Within r²SCAN+rVV10, an unsupported 6-cation-layer (001) slab cleaved from ferroelectric o-ZrO2 (Pca21) (polar axis: c, cell: 1x2 (53 Å²), adsorbates per cell: 2 each of OH⁻ (positive face) and H⁺ (negative face), dopants per cell: 1 Mg on Zr sites (middle layers), O vacancies per cell: 1) (remark: not checked against measurements; the doped film is only metastable; sensitive to the arrangement of H; the k-mesh can miss a band edge) is found to have an ionisation potential at the positive polar surface of 6.61 eV, an ionisation potential at the negatively polarised face of 7.08 eV, a χ (P⁺ surface) of 2.57 eV, an electron affinity of the negative polar surface of 3.05 eV and a theoretical E_gap (counting any surface states) of 4.03 eV.
Tungsten in an interstitial position (W_i) in zinc blende GaAs [No. 216] (charge +2, spin 1, about C3v symmetry, nucleus: Ga with 4 As at 2.44 to 2.50 Å, 4.69 Å from the atom with the most spin, mean of 3 alike) was studied in r²SCAN on HSE06 geometries, where its spin-up minus spin-down electron count in the atom's Voronoi cell equals -0.001 electrons.
the gas-phase dissociation LaCl2(OEt)⁻ → LaCl2 + OEt⁻ was studied in ωB97M-V//ωB97X-D3(BJ) (remark: not checked against measurements), where its 0 K dissociation energy equals 4.39 eV.
Within B2GP-PLYP-D3(BJ)//ωB97X-D3(BJ), the gas-phase dissociative ionization e⁻ + Co(tBu-dad)2 → Co(tBu-dad)⁺ + tBu-dad + 2 e⁻ (tBu-dad: 1,4-di-tert-butyl-1,4-diazabutadiene) (remark: not checked against measurements) is found to have a thermochemical threshold E_th(0 K) of 8.20 eV.
The band of the symmetric C-H stretch of CH3 bonded to N (one mode per cell) at the reacting site after the step SiMe3(NMe2) → SiMe3* + NMe2* on bare monoclinic ZrO2 (-111) slab (simulation cell of 1.3 nm²) was studied in PBEsol (remark: not checked against measurements; the product may have lower forms), where its per-cell infrared absorption intensity for light polarized normal to the surface equals 23 km/mol.
An aluminum substitutional on germanium (AlGe) in hexagonal GeO2 (net spin moment: 2 μB for charge +1, 1 μB for charge 0, metastable defect configuration for charge 0) was studied in HSE06, where its (0/+) charge transition level above the VBM equals 0.61 eV and its (0/+) charge transition level below the CBM equals 4.97 eV.
LiTaO3 [R3c] (LiNbO3-type structure, in biaxial tension in (11-20), equal strains in the plane, free along its normal) was studied in r2SCAN (remark: past the first instability in r2SCAN), where its smallest elastic wave modulus when biaxially strained by 8% equals -15.0 GPa and its smallest elastic wave modulus when biaxially strained by 12% equals -49.4 GPa.
Within binary-encounter-Bethe (BEB) theory on G0W0 levels//ωB97X-D3(BJ), gaseous ZrCpH (name: (cyclopentadienyl)hydridozirconium) (remark: not checked against measurements) is found to have an ionization rate constant K_iz for Maxwellian electrons at T_e = 2 eV of 2.2e-15 m³/s, an ionization rate constant K_iz for Maxwellian electrons at T_e = 3 eV of 1e-14 m³/s, an ionization rate constant K_iz for Maxwellian electrons at T_e = 5 eV of 4.4e-14 m³/s and an ionization rate constant K_iz for Maxwellian electrons at T_e = 10 eV of 1.7e-13 m³/s.
Within PBEsol on r²SCAN geometries, vacancy-mediated palladium diffusion in WSi2 [No. 139] (on the W sublattice, in a pair with one W vacancy) (remark: not checked against measurements; may not be converged with the cell's size) is found to have an impurity–vacancy binding energy (positive if attractive) of 0.33 eV.
Within r²SCAN with a full core hole, an O atom (of a hydroxyl; neighbours Ga at 1.89 Å (which has 4 O), Zn at 2.03 Å (4 O); H at 0.999 Å; 1.0 Å from the defect) at interstitial H (charge +1; as a hydroxyl; nearest metals Ga at 2.4 Å, Zn at 2.4 Å, Zn at 2.5 Å, Zn at 2.9 Å and Zn at 3.0 Å) in a-Ga-Zn-O (cation ratio Ga:Zn = 1:2) (broadened by 1 eV, energy scale aligned to the experimental peak of ZnO) (remark: not checked against measurements; a learned potential made the glass; includes a lasting rearrangement of the glass) is found to have a maximum cross section σ_max of the sole O K-edge absorption peak of 1.32 Mb.
Within HSE06-D3(BJ)//r²SCAN+rVV10, the ligand transfer O* + Hacac → O-H* + acac*, which hands acac to a top La atom (originally bonded to 6 O) on hexagonal La2O3(0001) with no adsorbed species (cell area 1.20 nm²) (remark: not checked against measurements) is found to have an adsorption energy E_ads prior to reaction, with negative values for exothermic adsorption of -1.20 eV and a ΔE_rxn (separated reactants → product) of -2.05 eV.
Interstitial Ar in zinc-blende InSb [F-43m] (with the pure elements as reservoirs) was studied in r²SCAN+rVV10 with HSE06 band edges (remark: an unsure finite-size correction; a lower state may be missing; not checked against measurements), where its ΔH_f (E_F = E_VBM + E_g/2) equals 2.06 eV and its most stable charge state with the Fermi level at midgap equals 0.00 e.
O-vacancy defect in an a-In-Ga-O film composition of In:Ga = 1:2 (atomic) (sample #4, 180 atoms) was studied in HSE06 + transition-state theory with r²SCAN prefactors (remark: a learned potential made the glass; not checked against measurements; corrected for the glass's own relaxation), where its log10 of the defect diffusion coefficient in cm²/s at 100 °C, with the Fermi level at the CBM and trapping at charge 0 equals -20.2, its log10 of the defect diffusion coefficient in cm²/s at 200 °C, with the Fermi level at the CBM and trapping at charge 0 equals -16.0, its log10 of the defect diffusion coefficient in cm²/s at 300 °C, with the Fermi level at the CBM and trapping at charge 0 equals -13.4 and its log10 of the defect diffusion coefficient in cm²/s at 400 °C, with the Fermi level at the CBM and trapping at charge 0 equals -11.5.
the reaction cyclo[CH(SiCl2)CHCHCHCH]* → cyclo[CH(SiCl)CHCHCHCH]* + Cl* on Sc/Si-terminated ScSi(010) (axes c < a < b) was studied in rev-vdW-DF2 (remark: not checked against measurements), where its ΔE of reaction with adsorbates at infinite separation equals -0.26 eV.
The fluorine–tin complex (F_i–Sn_Ga) in alpha-GaN (charge state 0, Cs symmetry) was studied in PBEsol at r²SCAN's lattice, where its interatomic distance d_F–Ga from the defect F, averaged over 2 adjacent Ga atoms equals 2.018 angstrom.
Pd on Ga's site in zinc-blende GaP [F-43m] (charge 0, spin 3/2, about Td symmetry, nucleus: P with 4 Ga at 2.36 to 2.37 Å, 5.94 Å from the atom with the most spin, mean of 12 alike) was studied in DD-PBE0 on HSE06 geometries (remark: the ground state is unsure), where its spin-up minus spin-down electron count in the atom's Voronoi cell equals 0.032 electrons.
Within r2SCAN, the (10-10) surface plane of CdSe [No. 186] (wurtzite (B4), 18.8 Å slab model, geometry optimized in the 1×1 surface cell, cleavage between layers separated by 2.50 Å, Cd and Se in each of the two surface layers, Se atom nearest the vacuum) is found to have an outward displacement from the ideal bulk position of 0.21 angstrom, a lateral displacement relative to the bulk-terminated position of 0.18 angstrom, a net Bader charge of -0.72 e and a shortest Se-Cd interatomic distance of 2.529 angstrom.
An O atom (bonded to 2 Si at 1.60 to 1.68 Å with an angle of 146°; 2.5 Å from the defect's centre; at the Si/SiO2 interface at the channel's upper face) at interstitial H (charge +1; 0.9 Å into the Si from the Si/SiO2 interface at the channel's upper face) in a stack of ZrO2/SiO2 gate stack on Si(001) was studied in HSE06 ΔSCF (remark: atoms' shifts narrowly missed their lab check; one small model of the interface), where its change in the same atom's O 1s binding energy on introducing the defect equals 0.97 eV.
substitutional W on the Si site near the Si3N4 surface covered with SiO2 (site with 1 N and 3 O neighbors in amorphous SiO2, 1.2 Å away from interface 2) was studied in HSE06 (remark: one site in one model; includes a wider rearrangement of the stack; this method missed its lab check), where its Hubbard U of the defect level, U_eff, with q = 0 as the middle charge state equals 1.75 eV.
Within PBEsol on HSE06 geometries, the nitrogen–fluorine complex (NO–FO) in bixbyite Y2O3 (charge -1, spin 1/2, about C1 symmetry, nucleus: Y with 5 O at 2.22 to 2.35 Å and 1 F at 2.43 Å, 4.02 Å from the atom with the most spin) (remark: this charge is never the stable one) is found to have a spin-up minus spin-down electron count in the atom's Voronoi cell of 0.120 electrons.
A scandium monovacancy (VSc) in cubic Sc2O3 (Sc site in a shell of 6 O, mean radius 2.12 Å, charge states 0 and -1 with net moments of 1 μB and 0 μB respectively) was studied in DD-r²SCAN (remark: one charge is never the lowest (negative U); such values missed their lab check), where its vertical PL energy, conduction band electron captured by the defect at q = 0 equals 2.57 eV, its vertical excitation energy from the defect level to the CBM, initial charge state -1 equals 5.78 eV, its vertical emission energy for radiative capture of a hole by the defect in charge state -1 equals 0.93 eV and its vertical hole photoionization energy of the defect in charge state 0 equals 4.14 eV.
Within CCSD(T)//ωB97X-D3(BJ), the electron-attachment-induced fragmentation of vapor-phase FeH(CO)3 into Fe(CO)3⁻ and neutral H (remark: not checked against measurements; some of this molecule's thresholds have a large triples correction; a ground state's spin is unsure; spin-contaminated) is found to have a thermochemical threshold E_th(0 K) of 0.97 eV.
A surface Mg atom (bonded to 5 O, and to F of the adsorbate; level with the adsorbate-free surface's top heavy atom; one of 3 alike) beside intact adsorbed hexafluorobutadiene on bare MgO(100) surface (adsorption density 0.71 nm⁻²) was studied in PBEsol ΔSCF on r²SCAN+rVV10 geometries (remark: its lab check passed, but had no case like this; at best metastable, as a reacted form is lower), where its Mg 2p3/2 CLS relative to the substrate component equals 0.91 eV.
An O atom (bonded to 1 Ga and 3 Zn; 3.10 Å from the defect) at an O vacancy (charge +2; the missing O was bonded to 2 Ga and 1 Zn; nearest metals Zn at 2.6 Å, Ga at 2.9 Å, Ga at 3.0 Å, Zn at 3.1 Å and Zn at 3.2 Å) in amorphous In-Ga-Zn oxide (In:Ga:Zn = 1:1:2) was studied in r2SCAN (remark: not checked against measurements; a learned potential made the glass; includes a lasting rearrangement of the glass; without the cell's charged background, about 0.2 eV higher per unit of positive charge; with the core hole its sign may differ), where its initial-state O 1s binding energy relative to the average for oxygen in the defect-free film equals 0.29 eV and its ΔE_B(O 1s, initial state) with respect to the same site in the defect-free cell equals 0.14 eV.